DFT results

* Ca2ZnO3 (Immm), +3.6% biaxial strain parallel to (001): DFT (PBEsol) calculated energy gap 2.35 eV
* B3 BeTe: GW (G₀W₀@PBE) calculated E_g (direct) 4.643 eV; vs measured: smallest direct gap 4.1 eV (298 K)